Computed values

At the PBEsol ΔSCF on r2SCAN+rVV10 geometries level, a surface In atom (bonded to 5 O; 1.5 Å below the adsorbate-free surface's top heavy atom) beside the adsorbed product of the step OH* + aniline → NHPh* + H2O on (111) facet of In₂O₃ in the bixbyite structure, hydroxylated to 3.4 bridging OH per nm² (surface concentration Γ = 0.56 nm⁻²) (remark: its calibration, in a metal, may not carry over; the product may have lower forms) shows an In 3d5/2 core ionization energy (relative to the vacuum level of the surface with no adsorbate, calibrated using one experimental peak) of 448.44 eV. At the HSE06 ΔSCF on r2SCAN+rVV10 geometries level, a surface In atom (bonded to 3 O, and to C of the adsorbate; 0.5 Å below the adsorbate-free surface's top heavy atom) beside reacted (3-dimethylaminopropyl)dimethylindium (split into C6H15InN (on O) and CH3 (on In)) on bare amorphous InGaZnO4 (coverage 0.86 per nm²) (remark: its lab check passed, but had no case like this; one small patch, and a learned potential made the glass; its calibration, in a metal, may not carry over; other products may be lower) shows an In 3d5/2 core ionization energy (relative to the vacuum level of the surface with no adsorbate, calibrated using one experimental peak) of 450.00 eV. At the HSE06 ΔSCF on r2SCAN+rVV10 geometries level, an In atom (bonded to 3 C, and to O of the surface) of intact adsorbed InMe3 on α-quartz SiO2(0001) with 9.7 geminal silanols per nm² (coverage 0.70 per nm²) (remark: its lab check passed, but had no case like this; its calibration, in a metal, may not carry over) shows an In 3d5/2 core ionization energy (relative to the vacuum level of the surface with no adsorbate, calibrated using one experimental peak) of 449.47 eV.